DFT results

HSE06+D3(BJ) run on an O vacancy near the interface of amorphous HfO2 on monolayer WSe2, 6.3 Å into the amorphous HfO2 from interface 2, at a site bonded to 3 Hf (remark: one site in one model; a metastable level; the glass itself may hold the carrier; this method missed its lab check; includes rebonding) finished: vertical level above valence band of monolayer WSe2 (charge 0 to +1) = 0.27 eV, Franck-Condon shift in the final state of the 0 → +1 charge transition = 1.07 eV, mass-weighted distortion ΔQ (+1/0) = 15.1 amu^½ Å